With r²SCAN, we obtain for orthorhombic Ba3BiSnO4 [Aem2, no. 39] a density of 6.82 g/cm^3, a decomposition energy ΔE_d (compound minus competing phases) of 66 meV/atom, an E_coh of 4.78 eV per atom and a total DOS at the Fermi energy of 0.12 per eV per atom. With r²SCAN+U, we obtain for monoclinic titanium monoxide [C2/m, no. 12] a density of 4.77 g/cm^3 and a decomposition energy ΔE_d (compound minus competing phases) of 19 meV/atom. Experimentally, TiO (C2/m) has a density of 4.93 g/cm³ (α, monoclinic, theoretical density). Calculations on Mn2CoGe [I-4m2] with r²SCAN yield a density of 8.05 g/cm^3, a decomposition energy ΔE_d (compound minus competing phases) of 80 meV/atom, an E_coh of 3.91 eV per atom and a total DOS at the Fermi energy of 0.24 per eV per atom. Calculations on monoclinic ordered In0.25Al0.75N [P21, no. 4] with r²SCAN yield a density of 4.55 g/cm^3, a decomposition energy ΔE_d (compound minus competing phases) of 16 meV/atom and an E_coh of 5.27 eV per atom. Calculations on cubic rubidium niobate [Fd-3m, no. 227] with r²SCAN yield a density of 4.90 g/cm^3, a decomposition energy ΔE_d (compound minus competing phases) of 41 meV/atom and an E_coh of 5.83 eV per atom. With r²SCAN, we obtain for orthorhombic Cu2Mo2O5 [Pmma, no. 51] a density of 5.73 g/cm^3, a decomposition energy ΔE_d (compound minus competing phases) of 88 meV/atom, an E_coh of 5.25 eV per atom and a total DOS at the Fermi energy of 0.21 per eV per atom. With r²SCAN, we obtain for monoclinic Cs2Ag4CdFe6F26 [C2/m, no. 12] a density of 4.56 g/cm^3, a decomposition energy ΔE_d (compound minus competing phases) of 11 meV/atom and an E_coh of 4.04 eV per atom. With r²SCAN, we obtain for Sr2VO4F [Pbca] a density of 4.01 g/cm^3, a decomposition energy ΔE_d (compound minus competing phases) of 50 meV/atom and an E_coh of 5.87 eV per atom. Calculations on tetragonal Bi2Cd5O8 [I4/mmm, no. 139] with r²SCAN yield a density of 8.46 g/cm^3, a decomposition energy ΔE_d (compound minus competing phases) of 143 meV/atom, an E_coh of 3.30 eV per atom and a total DOS at the Fermi energy of 0.01 per eV per atom. Calculations on TiMoPt2 [Cmcm] with GGA-PBEsol yield a density of 14.85 g/cm^3 and a total DOS at the Fermi energy of 0.52 per eV per atom. With r²SCAN, we obtain for cubic La21Fe8C12Sb7 [Fm-3m, no. 225] a density of 6.42 g/cm^3, a decomposition energy ΔE_d (compound minus competing phases) of -66 meV/atom, an E_coh of 5.45 eV per atom and a total DOS at the Fermi energy of 0.44 per eV per atom. With GGA-PBEsol, we obtain for cubic ZrNbFe4 [F-43m, no. 216] a density of 8.55 g/cm^3, a decomposition energy ΔE_d (compound minus competing phases) of 33 meV/atom and a total DOS at the Fermi energy of 1.43 per eV per atom. Calculations on hexagonal Li2Tc2N3H [P63/mmc, no. 194] with HSE yield a density of 5.88 g/cm^3 and a decomposition energy ΔE_d (compound minus competing phases) of 240 meV/atom. Calculations on high-cristobalite aluminum phosphate with r²SCAN yield a density of 1.93 g/cm^3, a decomposition energy ΔE_d (compound minus competing phases) of 26 meV/atom and an E_coh of 5.89 eV per atom. Experimentally, AlPO4 (phase not stated) has a density of 2.57 g/cm³ (single crystal). Calculations on tetragonal Tl4PbTe3 [I4/mcm, no. 140] with r²SCAN+rVV10 yield a density of 9.05 g/cm^3 and an E_coh of 2.90 eV per atom. When it is measured, the density is 9.07 g/cm³ (tetragonal, experimental density). With r²SCAN, we obtain for hexagonal Re3FeIr2 [P-6m2, no. 187] a density of 19.70 g/cm^3, a decomposition energy ΔE_d (compound minus competing phases) of 174 meV/atom, an E_coh of 7.00 eV per atom and a total DOS at the Fermi energy of 0.58 per eV per atom. With r²SCAN, we obtain for monoclinic VCo3Pd2 [C2/m, no. 12] a density of 9.60 g/cm^3, a decomposition energy ΔE_d (compound minus competing phases) of 106 meV/atom, an E_coh of 4.56 eV per atom and a total DOS at the Fermi energy of 0.82 per eV per atom. With r²SCAN, we obtain for monoclinic Sc2Re [Pm, no. 6] a density of 7.25 g/cm^3, a decomposition energy ΔE_d (compound minus competing phases) of 42 meV/atom, an E_coh of 5.35 eV per atom and a total DOS at the Fermi energy of 0.71 per eV per atom. Calculations on monoclinic Ga2NbO5 [Cc, no. 9] with r²SCAN yield a density of 5.50 g/cm^3, a decomposition energy ΔE_d (compound minus competing phases) of 25 meV/atom and an E_coh of 5.63 eV per atom. With r²SCAN, we obtain for CaZrSe3 [C2/m] a density of 4.30 g/cm^3, a decomposition energy ΔE_d (compound minus competing phases) of 36 meV/atom and an E_coh of 4.91 eV per atom. Calculations on Sn2NbSiS6 [C2] with r²SCAN+rVV10 yield a density of 4.00 g/cm^3, a decomposition energy ΔE_d (compound minus competing phases) of 36 meV/atom, an E_coh of 4.48 eV per atom and a total DOS at the Fermi energy of 0.34 per eV per atom. With r²SCAN, we obtain for rhombohedral Be3Al2C3 [R-3m, no. 166] a density of 2.74 g/cm^3, a decomposition energy ΔE_d (compound minus competing phases) of 51 meV/atom and an E_coh of 5.39 eV per atom. With r²SCAN+rVV10, we obtain for hexagonal ZnGaPO [P63mc, no. 186] a density of 4.70 g/cm^3, a decomposition energy ΔE_d (compound minus competing phases) of 203 meV/atom, an E_coh of 3.69 eV per atom and a total DOS at the Fermi energy of 0.06 per eV per atom. With r²SCAN+rVV10, we obtain for Pt2SnVSe6 [Pmn21] a density of 7.87 g/cm^3, a decomposition energy ΔE_d (compound minus competing phases) of 71 meV/atom, an E_coh of 4.24 eV per atom and a total DOS at the Fermi energy of 0.29 per eV per atom. With r²SCAN+rVV10, we obtain for monoclinic Sb2SiSe5 [P21/m, no. 11] a density of 4.96 g/cm^3, a decomposition energy ΔE_d (compound minus competing phases) of 31 meV/atom and an E_coh of 3.33 eV per atom. With r²SCAN, we obtain for monoclinic TaMoO [C2, no. 5] a density of 11.06 g/cm^3, a decomposition energy ΔE_d (compound minus competing phases) of 202 meV/atom, an E_coh of 6.82 eV per atom and a total DOS at the Fermi energy of 0.34 per eV per atom. With r²SCAN, we obtain for monoclinic ordered In0.5Ga1.5O3 [C2/c, no. 15] a density of 6.14 g/cm^3, a decomposition energy ΔE_d (compound minus competing phases) of 6 meV/atom and an E_coh of 4.82 eV per atom. Calculations on BaSrGa2Se5 [P21/c] with r²SCAN yield a density of 4.90 g/cm^3, a decomposition energy ΔE_d (compound minus competing phases) of 42 meV/atom and an E_coh of 3.95 eV per atom. With r²SCAN, we obtain for BeNi4Al6SiO16 [I-42d] a density of 4.55 g/cm^3, a decomposition energy ΔE_d (compound minus competing phases) of 38 meV/atom and an E_coh of 5.98 eV per atom. With r²SCAN, we obtain for BCT-zinc oxide a density of 5.47 g/cm^3 and an E_coh of 3.76 eV per atom. As measured, ZnO (P63mc) has a cohesive energy of 728.18 kJ/mol (enthalpy of atomisation at 298.15 K). As measured, ZnO (zincite, P63mc) has a density of 5.6 g/cm³ (synthetic). Calculations on tetragonal MoFePt2 [I4/mmm, no. 139] with r²SCAN yield a density of 15.49 g/cm^3, a decomposition energy ΔE_d (compound minus competing phases) of 79 meV/atom, an E_coh of 5.68 eV per atom and a total DOS at the Fermi energy of 0.56 per eV per atom. Calculations on Nd2Pd2Pb [P4/mbm] with r²SCAN yield a density of 9.74 g/cm^3 and a total DOS at the Fermi energy of 0.548 per eV per atom.